Computed values

r2SCAN predicts that a neutral native gold interstitial (Au<sub>i</sub>) in intermetallic Sr<sub>2</sub>Au<sub>4</sub>InGa<sub>3</sub> (P-4m2, tetragonal) (30-atom simulation cell) has a density of states within about 0.4 eV of the Fermi energy of 0.389 states/eV per atom.
r2SCAN+D4 predicts that Al<sub>2</sub>In<sub>3</sub>P<sub>4</sub>Sb (R3m, rhombohedral) has a directionally averaged hole effective mass (harmonic mean) of 0.268 m_0.
HISS gives a neutral hafnium vacancy (V<sub>Hf</sub>) in hafnium iridium germanide HfIrGe (P6<sub>3</sub>mc, hexagonal) (36-atom simulation cell) a density of states within about 0.4 eV of the Fermi energy of 0.432 states/eV per atom.
LDA predicts that InAl<sub>3</sub>Cu<sub>2</sub>Au<sub>2</sub>Te<sub>8</sub> (C2, monoclinic) (remark: doubtful: it includes the strain energy of another functional's geometry) has an alloy formation enthalpy from the I-4 parent compounds AuCuIn<sub>2</sub>Te<sub>4</sub> and AuCuAl<sub>2</sub>Te<sub>4</sub> of 5.434 meV/atom.
rSCAN gives Y2CI2 (R-3m) a calculated band-gap energy of 0.75 eV.
HSE06 gives an intermetallic RuCo<sub>4</sub>Ni(010) slab (Amm2, orthorhombic) (slab thickness = 6.3 Å) a density of states within about 0.2 eV of the Fermi energy of 0.206 states/eV per atom, a spin polarisation of the electronic states near the Fermi level of 2.58 % and a largest local magnetic moment (spin contribution) of 2.235 Bohr magnetons.
HSE06 predicts that an intermetallic TiNb<sub>2</sub>Ru<sub>3</sub>(10-10) slab (P-3m1, trigonal) (slab thickness = 3.8 Å) has a calculated band-gap energy of 0.00 eV.
LDA gives the (10-11) surface of scandium indium oxide ScInO (R-3m, rhombohedral) (slab thickness = 11.8 Å) (remark: doubtful: it includes the strain energy of another functional's geometry) an E<sub>surf</sub> of 0.93 J m⁻².
HSE06 gives the (110) surface of SrGeV2O8 (C2/m) (9.2 Å film) an E<sub>vac</sub> − E<sub>CBM</sub> of 5.00 eV.
r2SCAN predicts that the (10-10) surface of Zr6VGa2 (P-62m) (19.6 Å film) has a density of states within about 0.2 eV of the Fermi energy of 0.940 states/eV per atom.
PBEsol gives Y4Pd2Ag (R-3m) an average volume per atom of 23.8 A^3/atom.
PBEsol gives Mg5Rh4Ga2 (P-1) a lowest zone-center optical phonon frequency (negative if imaginary) of -55.80 cm-1.
PBEsol predicts that the (10-10) surface of titanium rhodium arsenide TiRhAs (P-62m, hexagonal) (slab thickness = 11.1 Å) has an E<sub>surf</sub> of 2.17 J m⁻².
optPBE-vdW gives the barium silver bismuth arsenide Ba<sub>2</sub>Ag<sub>4</sub>BiAs<sub>3</sub> (P-4m2, tetragonal) (remark: doubtful) a density of states within about 0.4 eV of the Fermi energy of 0.276 states/eV per atom.
HSE06 gives substitutional sulfur on the nitrogen site (S<sub>N</sub>) in magnesium zirconium nitride MgZr<sub>3</sub>N (Pmmm, orthorhombic) (1 out of 6) a ΔE<sub>sub</sub> of 1.33 eV.
LDA predicts that an Y<sub>2</sub>PTe(11-20) slab (P6<sub>3</sub>/mmc, hexagonal) (slab thickness = 8.1 Å) (remark: doubtful: it includes the strain energy of another functional's geometry) has an E<sub>surf</sub> of 1.33 J m⁻².
LDA predicts that a neutral P vacancy (site 1 of 2) in Al3N2P (Cm) (36-atom cell) (remark: doubtful: the moment doesn't fit the electron count, so bands are partly filled on this k-mesh) has a total spin magnetic moment of the cell of 0.852 Bohr magnetons and a largest local magnetic moment (spin contribution) of 0.048 Bohr magnetons.
r2SCAN gives substitutional mercury on the zinc site (Hg<sub>Zn</sub>) (site 3 of 3) in intermetallic SrCa<sub>2</sub>Zn<sub>9</sub> (C2/m, monoclinic) (1 out of 27) a ΔE<sub>sub</sub> of -0.13 eV.
TM predicts that substitutional antimony on the aluminum site (Sb<sub>Al</sub>) in aluminum nitride (F-43m, cubic) (1 out of 27) has a calculated largest gap near E<sub>F</sub> of 2.421 eV and a calculated energy gap between occupied and unoccupied states of 0.000 eV. As measured, undoped AlN (zinc blende, F-43m) has a band gap of 5.34 eV (indirect).
MACE-MPA-0 (machine-learned potential) gives Al5P2Sb3 (Imm2) (remark: without LO-TO splitting) a highest phonon wavenumber at q = 0 (without LO–TO splitting) of 387 cm-1.
r2SCAN gives intermetallic Sc<sub>4</sub>Ir<sub>3</sub> (R-3m, rhombohedral) a unit-cell parameter a of 4.518 Å, a cell length c of 22.08 Å, a mass density of 9.654 g cm⁻³, a mean nearest-neighbor separation of 2.747 Å and a minimum interatomic distance of 2.738 Å.
optB86b-vdW gives Pb7Ga2 (P-31m) an E<sub>form</sub> of 0.04 eV per atom.
PBEsol gives the (101) surface of NbW3Mo2 (P4/mmm) (12.0 Å film) a vacuum work function of 4.10 eV.
MGGAC predicts that an intermetallic Pd<sub>4</sub>AuIn(100) slab (C2/m, monoclinic) (slab thickness = 12.6 Å) has a calculated band-gap energy of 0.00 eV.
PET-OMat-S+D3(BJ) (machine-learned potential) predicts that substitutional mercury on the zinc site (Hg<sub>Zn</sub>) in Zn<sub>2</sub>RbBO<sub>3</sub>Br<sub>2</sub> (R32, rhombohedral) (1 out of 8) has a ΔE<sub>sub</sub> of 2.46 eV.
r2SCAN gives As substituting for S (next to 2 Mo and 1 W) in a sheet of WMoS2Se2 (1 in 12) a unit-cell parameter a of 3.260 Å, a unit-cell parameter b of 5.648 Å, a thickness excluding van der Waals radii of 3.416 Å, an average bond length at the dopant site (3 nearest neighbors) of 2.551 Å and a relative change in area per atom of 0.683 %.
LDA gives a film with its surfaces parallel to the (001) planes of barium magnesium sulfide BaMgS<sub>2</sub> (around 9 Å in thickness, indices relative to the ordered structure's axes, outermost Ba exchanged for Ca) an E<sub>vac</sub> − E<sub>CBM</sub> of 3.27 eV.
HSE06 gives the (10-10) surface of Y3NiIn5 (P-62m) (12.8 Å film) a calculated band-gap energy of 0.00 eV.
MACE-MPA-0 (machine-learned potential) gives intermetallic Pt<sub>3</sub>In<sub>8</sub>Ga (Pm-3m, cubic) a G<sub>Hill</sub> of 26.19 GPa, a polycrystalline Young's modulus (Hill) of 69.55 GPa, a C<sub>11</sub> of 97.86 GPa, a C<sub>12</sub> of 51.97 GPa, a C<sub>44</sub> of 28.61 GPa and a ν<sub>H</sub> of 0.328.
SCAN gives a neutral germanium antisite on the iridium site (Ge<sub>Ir</sub>) (10-fold site) in titanium iridium germanide TiIrGe (P-62c, hexagonal) (relative to the pure elements, supercell of 36 atoms) (remark: doubtful: it includes the strain energy of another functional's geometry) a defect formation energy of 2.31 eV.
LDA gives an intermetallic TiW<sub>3</sub>(110) slab (Fm-3m, cubic) (slab thickness = 11.1 Å) a density of states within about 0.2 eV of the Fermi energy of 0.867 states/eV per atom.
PBEsol gives substitutional germanium on the arsenic site (Ge<sub>As</sub>) in Ca<sub>2</sub>Ba<sub>2</sub>As<sub>2</sub>O (I4/mmm, tetragonal) (1 out of 10) (remark: doubtful: the moment doesn't fit the electron count, so bands are partly filled on this k-mesh) a total spin magnetic moment of the cell of 0.556 Bohr magnetons and a largest local magnetic moment (spin contribution) of 0.217 Bohr magnetons.